Simulation summary

Compound; Space group; System; Method; Remark; Result
Ti6Ga2O; Fm-3m; -; PET-OMAD-S (machine-learned potential); -; "shear modulus (Hill average) 51.76 GPa; Young's modulus (Hill average) 137.2 GPa; elastic constant C11 183.9 GPa; elastic constant C12 103.8 GPa; elastic constant C44 61.46 GPa; Poisson's ratio (Hill average) 0.325"
Sr2CoZnO2Se2; P3m1; -; r²SCAN+rVV10; not the ground state; volume 20 Å³ per atom
Pb3Zn2Te5; C2/m; -; PET-OMAD-S (machine-learned potential); without LO-TO splitting; top optical phonon 151 cm⁻¹
TaSbO5; P4/nmm; -; MACE-MPA-0 (machine-learned potential); -; volume 15 Å³ per atom
YAu2Al; Fm-3m; -; r²SCAN; -; lowest optical phonon at the zone centre (negative if imaginary) 63.29 cm⁻¹
Sr2Rh; Fm-3m; -; MS2; doubtful: it includes the strain energy of another functional's geometry; energy of formation 0.0 eV per atom
GaAl4P2As3; I-4m2; -; B3LYP; -; theoretical band gap 2.8 eV
SrFeCoSi2; I-4m2; +0.75% biaxial strain in the (001) plane; MS-B86bl; -; "density of states within about 0.2 eV of the Fermi level 0.556 states/eV per atom; energy relative to the unstrained cell 1.247 meV/atom; mean in-plane stress, positive in tension 1.703 GPa"